DFT results

Formula & Symmetry & System & Method & Remark & ⁷⁵As isotropic hyperfine coupling constant a_iso [MHz] & ⁷⁵As anisotropic hyperfine constant b (A∥ = a + 2b) [MHz] \\
\hline
zinc-blende GaAs & F-43m & As on Ga's site next to interstitial H, charge 0, spin 1/2, about C3v symmetry, nucleus: As with 3 Ga at 2.45 to 2.46 Å and 1 As at 2.52 Å, with the most spin, mean of 3 alike & r2SCAN on HSE06 geometries & this charge is never the stable one; the isotropic part lacks core polarization; in a test radical the isotropic part was over 25% off the all-electron value & 127 & 62.6 \\